ZnAl2P2I2 (space group Fmm2), ultrathin sheet, layer number N = 1 | PBE+D3(BJ) | energy of cleavage: 0.33 J/m²
ordered AlTe0.5Se0.5 (space group R3m), ultrathin sheet, layer number N = 1 | PBE+D3(BJ) | energy of cleavage: 0.29 J/m²